Calculated properties

Task: estimate the r²SCAN+rVV10 result for Mg4GeSe6 [Cc].
Answer: formation energy per atom -1.1 eV per atom

Q: What does r²SCAN+U give for TmCuB5O10 [Ibam]?
A: The formation energy per atom is -2.7 eV per atom.